First-principles data

CsCl-type CsI in Pm3̄m, No. 221
functional: PBE
longitudinal sound velocity: 2.01 km/s
speed of sound (shear): 1.14 km/s
Debye temp.: 100 K
experiment: longitudinal speed of sound 2.212 km/s (CsCl structure, polycrystal, derived from elastic constants and density, VRH average), transverse speed of sound 1.276 km/s (CsCl type, 286 K, Hill average from single-crystal constants, ultrasonic pulse), Debye temperature 102 K